1. GaAl₄PSb₄ [R3m]: r²SCAN lowest ω_opt(Γ) (< 0 if imaginary) 39.25 cm-1
2. NaZnP [P6̄m2]: PET-OMAD-S (machine-learned potential) lowest ω_opt(Γ) (< 0 if imaginary) 119.5 cm-1, lattice thermal conductivity at room temperature, averaged over x, y and z 3.142 W/(m K), 300 K lattice thermal conductivity (LTC) transverse to the c axis 3.965 W/(m K), c-axis lattice thermal conductivity at room temperature 1.497 W/(m K), κ_l,avg (300 K, no isotope scattering) 3.182 W/(m K)
3. Hg4SnS4Te [R3m]: GGA-PBEsol lowest ω_opt(Γ) (< 0 if imaginary) 22.03 cm-1
4. TlSiS₃ [P3̄1m], biaxial ε_∥ = +1.5%, (0001) plane: r²SCAN+D3(BJ) lowest ω_opt(Γ) (< 0 if imaginary) 28.34 cm-1
5. FeAuF₆ [R3̄], biaxial ε_∥ = -1.6%, (101̄0) plane: HSE lowest ω_opt(Γ) (< 0 if imaginary) 93.75 cm-1
6. Ti₂ZrMoC₄ [Pmmm]: PET-OMat-S (machine-learned potential) lowest ω_opt(Γ) (< 0 if imaginary) 129.3 cm-1
7. TaMoVCrC2 [P4mm]: GGA-PBEsol lowest ω_opt(Γ) (< 0 if imaginary) 145.1 cm-1
8. Cu₂Al [C2/m]: GGA-PBEsol lowest ω_opt(Γ) (< 0 if imaginary) 106.5 cm-1
9. 1T-VTe₂, under biaxial strain of -4.5% in the (0001) plane, other dimensions fixed: DFT-LDA (remark: doubtful) lowest ω_opt(Γ) (< 0 if imaginary) 117.7 cm-1
10. CaAl₂Te₄ [I422]: PBEsol+D3(BJ) lowest ω_opt(Γ) (< 0 if imaginary) 40.98 cm-1
11. SnGe2S5Te [P1]: r²SCAN+D3(BJ) lowest ω_opt(Γ) (< 0 if imaginary) 76.30 cm-1
12. Hg₂GeO₄ [Fddd]: GGA-PBEsol lowest ω_opt(Γ) (< 0 if imaginary) 46.71 cm-1, lattice thermal conductivity at room temperature, averaged over x, y and z 2.272 W/(m K), κ_l,avg (300 K, no isotope scattering) 2.280 W/(m K)
13. MgAu₂O₄ [I4₁/a]: PET-OMat-S (machine-learned potential) lowest ω_opt(Γ) (< 0 if imaginary) -68.14 cm-1
14. LuScAsTe [R3m]: GGA-PBEsol lowest ω_opt(Γ) (< 0 if imaginary) 110.1 cm-1, ab-plane electron-phonon resistivity at room temperature 24.21 uOhm cm, phonon-limited electrical resistivity ρ_c at room temperature 110.7 uOhm cm, e-ph coupling constant 0.248, electron mean free path (EMFP) at room temperature 6.670 nm
15. BaCu₄As₂ [Cmmm], fixed BaCu₄P₂ cell: MACE-MPA-0 (machine-learned potential) lowest ω_opt(Γ) (< 0 if imaginary) 53.48 cm-1
16. SrTiSb [I4/mmm]: MACE-MPA-0 (machine-learned potential) lowest ω_opt(Γ) (< 0 if imaginary) 72.63 cm-1
17. cubic perovskite CsMgCl3 [Pm-3m]: r²SCAN lowest ω_opt(Γ) (< 0 if imaginary) 85.66 cm-1, average ε_∞ 2.858, zero-frequency electronic refractive index (directional average) 1.690, birefringence n_∥ − n_⊥ relative to the optic axis 0.000
18. Nb2Ru3Co [R-3m]: HSE lowest ω_opt(Γ) (< 0 if imaginary) -158.3 cm-1
19. Y5Ga [P4/mmm]: GGA-PBEsol lowest ω_opt(Γ) (< 0 if imaginary) 59.40 cm-1, ab-plane electron-phonon resistivity at room temperature 73.07 uOhm cm, phonon-limited electrical resistivity ρ_c at room temperature 99.75 uOhm cm, e-ph coupling constant 0.585, electron mean free path (EMFP) at room temperature 2.183 nm
20. Sr₃PCl₃ [Pm3̄m]: BEEF-vdW lowest ω_opt(Γ) (< 0 if imaginary) 62.03 cm-1
21. ScRhSe [F-43m]: GGA-PBEsol lowest ω_opt(Γ) (< 0 if imaginary) 165.5 cm-1
22. MgNb₂Ir₃ [P4/mmm]: PET-OMAD-S (machine-learned potential) lowest ω_opt(Γ) (< 0 if imaginary) 71.20 cm-1
23. RuPd₅ [P6̄2m], uniaxial [112̄0] strain of +3%: r²SCAN lowest ω_opt(Γ) (< 0 if imaginary) 91.36 cm-1
24. Lu₂CuAl₃ [Cm]: GGA-PBEsol lowest ω_opt(Γ) (< 0 if imaginary) 60.23 cm-1, e-ph coupling constant 0.455, electron mean free path (EMFP) at room temperature 4.436 nm
25. TiAuZn₂ [Fm3̄m]: GGA-PBEsol lowest ω_opt(Γ) (< 0 if imaginary) 122.8 cm-1, e-ph coupling constant 0.536, electron mean free path (EMFP) at room temperature 2.987 nm
26. AgHg₂BSe₄ [I4̄], under biaxial strain of +1.6% in the (001) plane, other dimensions fixed: optPBE-vdW lowest ω_opt(Γ) (< 0 if imaginary) 14.39 cm-1
27. L21 MnCo₂Al: DFT-LDA lowest ω_opt(Γ) (< 0 if imaginary) 252.5 cm-1
28. CdPtH₆ [R3̄], fixed PdPtH₆ cell: r²SCAN lowest ω_opt(Γ) (< 0 if imaginary) 27.20 cm-1
29. ZrPtSSe₃ [Pm], fixed TiPtSSe₃ cell: r²SCAN+D3(BJ) lowest ω_opt(Γ) (< 0 if imaginary) 88.38 cm-1
30. BaAl₂S₄ [I422]: MACE-MPA-0+D3(BJ) (machine-learned potential) lowest ω_opt(Γ) (< 0 if imaginary) 34.77 cm-1
31. TaTi3CN [Imm2]: PET-OMAD-S (machine-learned potential) lowest ω_opt(Γ) (< 0 if imaginary) 181.2 cm-1
32. InGaAl₂P₄ [Cm]: GGA-PBEsol lowest ω_opt(Γ) (< 0 if imaginary) 65.18 cm-1, average ε_∞ 9.508, zero-frequency electronic refractive index (directional average) 3.083